We ran DFT-r2SCAN on Sc2MgZr4 [Cmmm] and found that its magnitude of C_Q(Mg) is 5.29 MHz and its highest pure quadrupole resonance frequency of magnesium is 1.59 MHz.